Simulation summary

Ba3Hf2O7 [I4/mmm]; the study of doping limits (r2SCAN, against HSE06's band edges); CBM energy minus n-type Fermi-level pinning energy 0.02 eV; p-type pinning energy relative to the VBM 0.85 eV
Ga3AlP4 [P-43m]; the study of doping limits (r2SCAN, against HSE06's band edges); CBM energy minus n-type Fermi-level pinning energy -0.29 eV; p-type pinning energy relative to the VBM -0.38 eV
lead bismuth sulfide (Pb$_3$Bi$_2$S$_6$) [C2/m]; the study of doping limits (r2SCAN+rVV10, against HSE06's band edges); CBM energy minus n-type Fermi-level pinning energy 0.02 eV; p-type pinning energy relative to the VBM 0.45 eV
LaAuO3 [Pbcm]; the study of doping limits (r2SCAN, against HSE06's band edges); CBM energy minus n-type Fermi-level pinning energy 0.77 eV; p-type pinning energy relative to the VBM 0.12 eV
Ag2GeSeS2 [Cmc21]; the study of doping limits (r2SCAN, against HSE06's band edges); CBM energy minus n-type Fermi-level pinning energy 0.08 eV; p-type pinning energy relative to the VBM 0.00 eV
Nd$_2$O$_2$S [P$\bar{3}$m1]; the study of doping limits (r2SCAN, against HSE06's band edges); CBM energy minus n-type Fermi-level pinning energy -0.59 eV; p-type pinning energy relative to the VBM 0.44 eV
β-GaS [P63/mmc]; the study of doping limits (r2SCAN+rVV10, against HSE06's band edges); CBM energy minus n-type Fermi-level pinning energy -0.31 eV; p-type pinning energy relative to the VBM -0.45 eV
NaCSO3F3 [R-3]; the study of doping limits (r2SCAN+rVV10, against HSE06's band edges); CBM energy minus n-type Fermi-level pinning energy 4.84 eV
aluminum telluride (Al$_2$Te$_5$) [C2/m]; the study of doping limits (r2SCAN+rVV10, against HSE06's band edges); CBM energy minus n-type Fermi-level pinning energy 0.354 eV; p-type pinning energy relative to the VBM -0.24 eV
calcium zirconium oxide (Ca$_2$ZrO$_4$) [Pbam]; the study of doping limits (r2SCAN, against HSE06's band edges); CBM energy minus n-type Fermi-level pinning energy 0.35 eV; p-type pinning energy relative to the VBM 1.55 eV
Sr3Co(CN)3 [P63/m]; the study of doping limits (r2SCAN, against HSE06's band edges); CBM energy minus n-type Fermi-level pinning energy -0.104 eV; p-type pinning energy relative to the VBM 0.30 eV
Sn2Sb2Te4S [P-3m1]; the study of doping limits (r2SCAN+rVV10, against HSE06's band edges); CBM energy minus n-type Fermi-level pinning energy 0.42 eV; p-type pinning energy relative to the VBM -0.33 eV